First-principles data

Formula & Symmetry & Case & Functional & Remark & Activation energy for migration within the (001) plane [eV] & E$_m$ (3D), upper bound [eV] & Transition-state solution energy of Re, highest saddle, vs. elemental bulk Re [eV] \\
\hline
Ti$_3$SiC$_2$ & P6$_3$/mmc, #194 & Re$_{\mathrm{i}}$ diffusion & r²SCAN & not checked against measurements & 1.35 & 8.95 & 2.91 \\